Simulation summary

rhombohedral Sr₂SbI (R3̄m, no. 166) | HSE06 | density ρ 4.357 g/cm^3 | average nearest-neighbor distance 3.349 angstrom | lattice parameter along the a axis 4.861 angstrom | c 23.68 angstrom | ⟨d⟩ from the Sb site to its 6 NNs 3.256 angstrom
CeNiAl2 (Cmcm) | PBEsol | density ρ 5.847 g/cm^3 | average nearest-neighbor distance 2.522 angstrom | lattice parameter along the a axis 4.056 angstrom | unit-cell parameter b 10.38 angstrom | c 6.823 angstrom | ⟨d⟩ from the Ce site to its 13 NNs 3.170 angstrom